At the DFT-PBEsol level, ordered GaP<sub>0.5</sub>As<sub>0.25</sub>Sb<sub>0.25</sub> [I-42m, no. 121] shows an E<sub>f</sub> of -0.27 eV atom⁻¹.

At the TPSSh level, MgCdO2 [I-42d] shows a computed band-gap energy of 2.06 eV.

According to DFT-r2SCAN, Zn<sub>3</sub>Al<sub>2</sub>Se<sub>6</sub> [R3, no. 146] has a computed band-gap energy of 2.37 eV.

According to DFT-r2SCAN, SrAl<sub>2</sub>Te<sub>4</sub> [I422, no. 97] (-2.25% biaxial strain in the (001) plane) has a mean atomic volume of 32.7 Å³ per atom.

According to MS2, Ba2SrPbTe2S2 [P2/m] has a computed band-gap energy of 2.13 eV.

According to r2SCAN+SOC, SrCd<sub>2</sub>Bi<sub>2</sub> [P-3m1, no. 164] has a DOS near E<sub>F</sub> (about ±0.2 eV) of 0.053 states/eV per atom.

According to M06, RbZn<sub>4</sub>P<sub>3</sub> [R-3m, no. 166] has a computed E<sub>g</sub> (direct) of 1.948 eV.

At the DFT-r2SCAN level, PNO [Cc] (remark: without LO-TO splitting) shows a highest optical phonon frequency at Γ of 1320 cm^-1.

At the DFT-r2SCAN level, Al<sub>4</sub>CoNi [P2/m, no. 10] shows a mean atomic volume of 12.8 Å³ per atom.

At the DFT-r2SCAN level, Rb<sub>2</sub>SrOsO<sub>6</sub> [Fm-3m, no. 225] shows an ε(0) of 13.7.

According to DFT-r2SCAN, ordered Hg<sub>0.4</sub>Zn<sub>0.6</sub>S<sub>0.8</sub>Se<sub>0.2</sub> [R3m, no. 160] (remark: doubtful) has an average lattice thermal conductivity at 300 K of 1.162 W/m-K, a κ<sub>ph</sub> ∥ c at 300 K of 0.307 W/m-K and a directionally averaged lattice thermal conductivity at 300 K without isotope scattering of 1.186 W/m-K.

According to r2SCAN+SOC, Zr8Pd [I4/mmm] has an E<sub>f</sub> of -0.07 eV atom⁻¹.